Calculated properties

According to r²SCAN, Ga2 In2 N1 Sb3 (Cm) (at 3 gigapascals) has a unit-cell edge length a of 13.62 Å, a b of 4.146 Å, a unit-cell edge length c of 7.232 Å, a mass per unit volume of 6.201 g/cm3, a nearest-neighbor distance averaged over all atoms of 2.330 Å and a mean distance between the nitrogen site and the 4 closest atoms of 2.182 Å.

At the r²SCAN level, Ba1 Mg2 S3 (P-3m1) shows a mass per unit volume of 3.548 g/cm3, a nearest-neighbor distance averaged over all atoms of 2.740 Å, a unit-cell edge length a of 3.936 Å, a unit-cell edge length c of 9.840 Å and a mean distance between the barium site and the 6 closest atoms of 3.076 Å.

According to PET-OMAD-S (machine-learned potential), orthorhombic lanthanum yttrium oxide (Pnma) (-1.2% isotropic strain within the (001) plane) has an energy difference ΔE with respect to the unstrained lattice of 2.728 meV atom⁻¹ and an average in-plane stress (σxx + σyy)/2 (tensile > 0) of -2.446 GPa.

At the PBEsol level, Cs2 Cu2 S1 Se1 (Amm2) (remark: without LO-TO splitting) shows a maximum zone-center phonon frequency (no LO-TO splitting) of 409 1/cm.

According to PBEsol, rock-salt gallium nitride (ε = +2% along [001], all other strain components zero) has an energy difference ΔE with respect to the unstrained lattice of 3.734 meV atom⁻¹ and a stress along the uniaxial loading direction (positive for tension) of 6.332 GPa.

According to MACE-MPA-0 (machine-learned potential), F6 Li2 Mo1 Na1 (R-3) has a C44 of 21.24 GPa, a Poisson's ratio (Hill) of 0.290, a longitudinal sound speed in the polycrystalline material of 5.092 km/s, a polycrystalline shear wave velocity of 2.767 km/s and a ΘD (elastic) of 391.1 K.

At the BEEF-vdW level, Hf1 Se2 Te2 V1 (P-6m2) (remark: without LO-TO splitting) shows a maximum zone-center phonon frequency (no LO-TO splitting) of 289 1/cm.

At the PBEsol level, K4 Na2 P1 Sb1 (P-6m2) shows an electron band mass of 0.11 m₀.

At the r²SCAN level, Ag2CdZrS4 (I-42m) (-0.5% biaxial strain in the (100) plane) (remark: without LO-TO splitting) shows a maximum zone-center phonon frequency (no LO-TO splitting) of 362 1/cm.

According to r²SCAN, Ta1 W3 (Immm) has a lowest q = 0 optical phonon frequency ν_opt (minus sign if imaginary) of 150.2 1/cm.

According to PET-OMat-S (machine-learned potential), B1 Co1 Mg1 (P4/nmm) has a compression modulus of 102 GPa.

According to LDA, Ga1 Ge1 Sb1 Se4 (R3m) (constrained to the ScGeSbSe4 lattice) has a calculated bandgap energy of 0.00 eV.